Computed values

LaIrGe [P63/mmc] by DFT-r2SCAN → nearest-neighbour Ir–Ge distance 2.46 Å, nearest-neighbour La–Ge distance 3.27 Å
Rb₂La₂CeO₆ [C2/m, no. 12] by DFT-r2SCAN → energy separation ΔE to the next valence band 0.00 eV
LaSc2Ag2In2 [R-3m] by DFT-r2SCAN → imaginary part of the dielectric constant due to interband transitions at 3 eV 10, imaginary part of the dielectric constant due to interband transitions at 5 eV 6.1
YPtAg [P1̄, no. 2] by DFT-r2SCAN → average Y Bader charge 1.75 e, average Pt Bader charge -1.42 e, average Ag Bader charge -0.34 e